Q: What does SG4 give for As2 C1 S3 Y6 (C2/m)?
A: The V/N is 20.9 A^3/atom.